## dissociation of adsorbed H$_{2}$O$_{2}$ into adsorbed OOH and H on Cl-precovered Rh(111) (6.0 Cl atoms per nm²), 1.01 nm² cell
rev-vdW-DF2 results
remark: this method missed its lab check on clean surfaces' barriers; any barrier to entering the layer is left out
energy of the transition state relative to the gas-phase reactant: 0.06 eV

## orthorhombic lutetium monosilicide (Cmcm), chemical (antisite) disorder, long-range order parameter 0.75, where 1 is ordered and 0 random
r²SCAN on PBEsol geometries results
remark: the lattice partly rebuilt itself on relaxing; a cell changed shape, which a film might not allow; not fully relaxed
rough share of the projected density of states at the Fermi level (on Lu): 86 %
rough share of the projected density of states at the Fermi level (on Si): 14 %

## the reaction HCOOH* → CHOH* + O* on Ru(10-15) precovered with 1.2 chd per nm², 1.69 nm² cell, chd: 1,3-cyclohexadiene
optB88-vdW//rev-vdW-DF2 results
remark: the same calculation in rev-vdW-DF2 missed its lab check on clean surfaces' barriers
activation barrier from the adsorbed reactant: 0.66 eV
reverse activation barrier from the separately adsorbed products: 1.53 eV

## exchange reaction VOCl$_{3}$(g) + AlI$_{3}$(g) → VOCl$_{2}$I(g) + AlClI$_{2}$(g)
r²SCAN-D4//ωB97X-D3(BJ) results
remark: not checked against measurements
reaction enthalpy at 298 K: -10.0 kJ/mol

## one I solute atom at a substitutional site 1.7 Å under the FM Ni(100) surface
RPBE on rescaled rev-vdW-DF2 geometries results
remark: the same calculation in rev-vdW-DF2 missed its lab check on pure metals; a host atom moved far off its site; metastable, as the impurity lies over 1 eV lower away from the site
substitution energy (I taken from gaseous HI minus ½ H2, Ni returned to ferromagnetic solid Ni): 2.76 eV
segregation energy (from the like site 5.2 Å deep, negative if this site is favored): 0.09 eV

## Al(N(CH3)2)Cp adsorbed on Al-terminated NiAl(100)
rev-vdW-DF2 results
remark: an adsorbate's ring lies on the surface, and has nearly left its metal
net Bader charge on the adsorbate: -3.06 e
work function change on adsorption (one adsorbate per 1.0 nm²): -0.50 eV
highest harmonic wavenumber of the adsorbate: 3034 cm-1

## bare β-Si$_{3}$N$_{4}$ (0001) surface, C atom (in C8H19N2Si; bonded to 3 H and C; one of 6 alike) of reacted SiH2(NHtBu)2 (split into C8H19N2Si (on N and Si), H (on Si) and 2 × H (on N)), coverage 0.67 per nm²
HSE06 ΔSCF on r²SCAN+rVV10 geometries results
remark: not checked against measurements; the surface is metastable, as it has a lower form; other products may be lower
core-level C 1s binding-energy shift (relative to C bonded to 3 H and C in gaseous SiH2(NHtBu)2): -0.34 eV

## SiH$_{3}$N(CH$_{3}$)$_{2}$* → SiH$_{2}$N(CH$_{3}$)$_{2}$* + H* step on Co/Si-terminated CoSi(100) carrying 3.2 preadsorbed N,N'-dimethylacetamidinate (Me-amd) ligands per nm², 1.56 nm² cell, Me-amd: N,N'-dimethylacetamidinate
harmonic transition-state theory on RPBE//rev-vdW-DF2 results
remark: it may split as it lands; the layer has a lower arrangement that the search missed; may be too fast, as any rise to the separated fragments isn't counted; the reactant is unbound in this method, so this means little
log10 of the forward rate constant in s⁻¹ (200 °C): 10.7
log10 of the forward rate constant in s⁻¹ (300 °C): 11.1
log10 of the forward rate constant in s⁻¹ (400 °C): 11.5

## one scandium atom on an unsupported 1T-phase PtS$_{2}$ monolayer with one sulfur vacancy on the upper side
r²SCAN+rVV10 results
remark: not checked against measurements; from below, a trap on the path costs more to leave
barrier to pass through the sheet from where it lands (from above): 1.66 eV
barrier to pass through the sheet from where it lands (from below): 1.14 eV

## cubic scandium nitride (Fm-3m), in tension along [111], other stresses relaxed
r2SCAN meta-GGA results
remark: past the first instability in r2SCAN
transverse strain (along [1-10], at 25% tensile strain): -1.1 %
transverse strain (along [1-10], at 27.5% tensile strain): -0.8 %
transverse strain (along [1-10], at 30% tensile strain): -0.6 %
transverse strain (along [1-10], at 32.5% tensile strain): -0.4 %
transverse strain (along [1-10], at 35% tensile strain): -0.3 %
transverse strain (along [1-10], at 37.5% tensile strain): -0.2 %

## dissociation of adsorbed SiBr$_{2}$I into adsorbed SiBrI and Br on Mo/Si-terminated tetragonal MoSi$_{2}$(110)
harmonic transition-state theory on r²SCAN+rVV10//rev-vdW-DF2 results
remark: the same calculation in rev-vdW-DF2 missed its lab check on barriers
log10 of the forward rate constant in s⁻¹ (200 °C): 11.5
log10 of the forward rate constant in s⁻¹ (300 °C): 11.6
log10 of the forward rate constant in s⁻¹ (400 °C): 11.8
log10 of the backward rate constant in s⁻¹ (300 °C, per site at unit coverages): 9.1

## Ta diffusion along the Ir(111)/Ti-terminated TiN(111) coincidence interface, matched at 16:13 surface cells, rotated by 13.9°, TiN strained by 0.8% and 0.8%
DFT (PBEsol) results
remark: the same calculation in r2SCAN missed its lab check; an idealized interface; metastable, as the host can rebuild around the defect
migration barrier of the pair of substitutional Ta and a vacancy on Ir sites (along [-101]): 2.92 eV
migration barrier of the pair of substitutional Ta and a vacancy on Ir sites (along [1-21]): 2.92 eV